First-principles data

Within GGA-PBEsol, TiW2CN2 (P-6m2) is found to have a lattice constant a of 2.866 Å, a lattice constant c of 8.368 Å, a density of 12.71 g/cm³ and a mean distance to the nearest neighbour of 2.153 Å.
Within GGA-PBEsol, MgGeN2 (magnesium germanium nitride) (R-3m) (ε_[0001] = +1.6%, uniaxial) is found to have a lattice constant a of 2.961 Å, a lattice constant c of 15.16 Å, a density of 5.406 g/cm³, a mean distance to the nearest neighbour of 2.087 Å, a shortest distance from N to its first shell of neighbours of 2.044 Å and a longest distance from N to its first shell of neighbours of 2.214 Å. As measured, unstrained MgGeN2 (Pna21) has a density of 4.41 g/cm³ (X-ray density, X-ray powder diffraction).
Within r²SCAN, HfSiC2 (R3m) (-1% uniaxial strain along [0001]) is found to have a lattice constant a of 3.308 Å, a lattice constant c of 16.51 Å, a density of 7.345 g/cm³, a mean distance to the nearest neighbour of 1.959 Å, a shortest distance from Hf to its first shell of neighbours of 2.093 Å and a longest distance from Hf to its first shell of neighbours of 2.196 Å.
Within GGA-PBEsol, bcc elemental sodium is found to have a lattice constant a of 4.172 Å, a density of 1.051 g/cm³, a mean distance to the nearest neighbour of 3.613 Å and a shortest distance from Na to another atom of 3.613 Å. Measurements on it find a = 4.225 Å and a density of 0.971 g/cm³ (cubic, 298 K).